Simulation summary

the gas-phase ligand exchange Ir(hfac)(CO)2 + Zn(C2H5)2 → Ir(C2H5)(CO)2 + Zn(C2H5)(hfac) (hfac: hexafluoroacetylacetonate) was studied in ωB97M-V//ωB97X-D3(BJ) (remark: not checked against measurements; DFT didn't confirm the whole path; part of the path wasn't followed, so the barrier may be higher), where its activation enthalpy ΔH‡ at 298 K relative to separated reactants (singlet pathway) equals 19.3 kJ/mol.